Simulation summary

Task: estimate the RPBE result for the (110) face of tricobalt boride (Co3B) (Pnma, orthorhombic).
Answer: adsorption energy of H by RPBE -0.52 eV, adsorption energy of S by RPBE -1.85 eV and adsorption energy of H less that of S by RPBE 1.34 eV

Task: estimate the r2SCANh result for Bi8MnIr7O32 (bismuth manganese iridium oxide) (P1, triclinic) (remark: the magnetic order is undecided).
Answer: largest atomic moment 2.61 μB, magnetisation 0.02 T and lead of parallel spins over the best other order -20 meV per magnetic atom

Task: estimate the HSE06 hybrid DFT result for PdSnF6 (palladium tin fluoride) (R-3, rhombohedral).
Answer: computed least direct gap 4.24 eV

Q: What does the study of a defect in HSE06 (in r2SCAN's lattice) give for bismuth at the strontium position in scheelite strontium tungstate (I4_1/a, tetragonal)?
A: The defect's donor level by HSE06, below the conduction-band bottom is 1.19 eV, the defect's acceptor level by HSE06, above the valence-band top is 5.36 eV and the defect's deepest level by HSE06, from the nearer band edge is 1.19 eV.

Task: estimate the HSE06 hybrid DFT result for KCu2VS4 (potassium copper vanadium sulfide) (Ama2, orthorhombic).
Answer: volume 23.0 Å³/atom

Q: What does r2SCAN meta-GGA give for L10 PdZn (P4/mmm, tetragonal)?
A: The net moment is 0.00 μB/atom.

Q: What does r2SCAN meta-GGA give for CuNi2Te4 (Fd-3m)?
A: The bulk modulus is 75 GPa.

Q: What does r2SCAN+D4 give for the (0001) surface of ScBr (R-3m)?
A: The work function is 4.01 eV.